DFT results

[r2SCAN] hexagonal lanthanum(III) oxide, Sn atom occupying a La lattice site, total magnetic moment 0 μB for q = +1 and 1 μB for q = 0, metastable configuration at q = 0 (remark: one charge is never the lowest (negative U); such energies were too low in their lab check): vertical excitation energy from the defect level to the CBM, initial charge state 0 = 3.42 eV
[r2SCAN] anatase TiO2 (I41/amd), Co on Ti's site, net spin 3 μB at charge +2 and 2 μB at charge +1, in a metastable form at charge +1 (remark: the same atoms are lower as another defect; the spin is unsure; the host also self-traps holes; such energies were too low in their lab check): optical ionization energy (vertical) for hole detrapping from charge +2 = 1.07 eV
[HSE06] beta-gallia (C2/m), complex formed by an O vacancy defect and a C atom occupying an O lattice site, at O sites with 4 Ga neighbors (average 2.01 Å) and 3 Ga neighbors (average 1.87 Å), spin moment 0 μB in the +2 charge state and 1 μB in the +1 charge state, with the +1 charge state in a metastable structure (remark: one charge is never the lowest (negative U); such energies were too low in their lab check): vertical excitation energy from the defect level to the CBM, initial charge state +1 = 3.01 eV
[r2SCAN] baddeleyite-type hafnium dioxide, complex formed by a H interstitial and an Y atom occupying a Hf lattice site, net magnetization 0 μB (q = 0), 1 μB (q = -1) (remark: one charge is never the lowest (negative U); one charge would lose its carrier to a band; such energies were too low in their lab check): vertical excitation energy from the defect level to the CBM, initial charge state -1 = 0.69 eV
[r2SCAN] α-aluminium oxide (R-3c), Cu interstitial, net magnetization 0 μB (q = +1), 1 μB (q = 0) (remark: one charge is never the lowest (negative U); such energies were too low in their lab check): vertical excitation energy from the defect level to the CBM, initial charge state 0 = 2.28 eV, vertical PL energy, valence band hole captured by the defect at q = 0 = 4.87 eV
[HSE06] elemental silicon-I, complex formed by a N substitutional and a Ge substitutional, net magnetization 1 μB (q = 0), 0 μB (q = -1) (remark: such energies were too low in their lab check): vertical excitation energy from the defect level to the CBM, initial charge state -1 = 0.58 eV, vertical PL energy, valence band hole captured by the defect at q = -1 = 0.56 eV, optical ionization energy (vertical) for hole detrapping from charge 0 = 1.11 eV
[HISS] ordered Hf0.5Zr0.5O2 (Pc), complex formed by an O vacancy defect and a Si atom occupying a Hf lattice site, on the O sublattice with 2 Hf and 1 Zr neighbours, average bond length 2.11 Å, total magnetization 0 μB for q = 0 and 1 μB for q = -1, in a metastable structure at q = 0 (remark: such values missed their lab check): vertical excitation energy from the defect level to the CBM, initial charge state -1 = 2.30 eV
[DD-r²SCAN] 4H-carborundum (P6_3mc), complex formed by a H interstitial and a P atom occupying a C lattice site, cubic-like C lattice site (k), N↑ − N↓ = 0 at charge +2 and 1 at charge +1 (moments in μB), local-minimum but not lowest-energy structure at charge +1 (remark: one charge is never the lowest (negative U); it has rearranged away from the named sites; the pair isn't bound at some charges; such values missed their lab check): vertical excitation energy from the defect level to the CBM, initial charge state +1 = 1.21 eV, vertical PL energy, valence band hole captured by the defect at q = +1 = 2.29 eV
[HISS] cubic Y2O3 (Ia-3), Si on Y's site, on the Y site with 6 O neighbours at a mean 2.28 Å, net spin 1 μB at charge 0 and 0 μB at charge -1, in a metastable form at charge -1 (remark: one charge is never the lowest (negative U); a lower electronic state was found; such values missed their lab check): vertical excitation energy from the defect level to the CBM, initial charge state -1 = 1.07 eV
[r2SCAN] beta-trisilicon tetranitride, C atom occupying a Si lattice site, net magnetization 1 μB (q = -3), 0 μB (q = -4) (remark: one charge is never the lowest (negative U); it has rearranged away from the named sites; the same atoms are lower as another defect; an unsure charge correction; such energies were too low in their lab check): vertical excitation energy from the defect level to the CBM, initial charge state -4 = 2.32 eV, vertical PL energy, valence band hole captured by the defect at q = -4 = 2.67 eV
[HSE06] wurtzite zinc monoxide (P6_3mc), complex formed by an O vacancy defect and a Na atom occupying a Zn lattice site, net magnetization 1 μB (q = 0), 0 μB (q = -1) (remark: one charge is never the lowest (negative U); such energies were too low in their lab check): vertical excitation energy from the defect level to the CBM, initial charge state -1 = 1.64 eV, vertical PL energy, valence band hole captured by the defect at q = -1 = 0.90 eV
[r2SCAN] rock-salt magnesium monoxide, Sc atom occupying a Mg lattice site, net magnetization 0 μB (q = +1), 1 μB (q = 0) (remark: such energies were too low in their lab check): vertical excitation energy from the defect level to the CBM, initial charge state 0 = 1.40 eV, vertical PL energy, valence band hole captured by the defect at q = 0 = 4.30 eV
[HSE06] ZrSiO4 (I41/amd), vacancy of Si, net spin 0 μB at charge -2 and 1 μB at charge -3, in a metastable form at charge -3 (remark: one charge is never the lowest (negative U); such energies were too low in their lab check): vertical excitation energy from the defect level to the CBM, initial charge state -3 = 1.67 eV, vertical PL energy, valence band hole captured by the defect at q = -3 = 4.79 eV
[HISS] m-zirconium oxide, Pb atom occupying a Zr lattice site, net magnetization 1 μB (q = +1), 0 μB (q = 0) (remark: the host also self-traps holes; such values missed their lab check): optical ionization energy (vertical) for hole detrapping from charge +1 = 2.21 eV
[r2SCAN] cubic carbon (C) (Fd-3m), Se substitutional, total magnetic moment 1 μB for q = -1 and 0 μB for q = -2, metastable configuration at q = -1 (remark: such energies were too low in their lab check): vertical excitation energy from the defect level to the CBM, initial charge state -2 = 0.56 eV, vertical PL energy, valence band hole captured by the defect at q = -2 = 3.80 eV
[HSE06] bixbyite indium sesquioxide, complex formed by an In vacancy defect and a Ti atom occupying an In lattice site, at In sites with 6 O neighbors (average 2.18 Å) and 6 O neighbors (average 2.19 Å), spin moment 1 μB in the +1 charge state and 0 μB in the 0 charge state (remark: one charge is never the lowest (negative U); such energies were too low in their lab check): vertical excitation energy from the defect level to the CBM, initial charge state 0 = 2.17 eV